DFT results

Compound & Case & Method & Remark & Result \\
\hline
amorphous GaZnO_x (Ga/Zn = 2/1) & Ga atom (bonded to 4 O; 2.93 Å from the defect) at an O vacancy with one H 4.1 Å away (charge -1; as H on metal; the missing O was bonded to 2 Ga and 1 Zn; the metals nearest to the vacant site are Zn at 1.3 Å, Ga at 1.4 Å, Ga at 2.5 Å, Ga at 3.3 Å and Ga at 3.7 Å) & r²SCAN & such values missed their lab check; a learned potential made the glass; metals trap two of the electrons; includes a lasting rearrangement of the glass & quadrupole coupling C_Q of ⁷¹Ga 17.5 MHz; field-gradient asymmetry η 0.46 \\
amorphous InGaO_x (In/Ga = 1/5) & Ga atom (bonded to 5 O at 1.89 to 2.29 Å), quenched sample no. 8, free of defects & r2SCAN with semicore states & such values missed their lab check; a learned potential made the glass & quadrupole coupling C_Q of ⁷¹Ga -15.9 MHz \\